Calculated properties

BaHg2Se7Si2 in Pc by r²SCAN (remark: doubtful: it includes the strain energy of another functional's geometry) → ΔE_f -0.7 eV per atom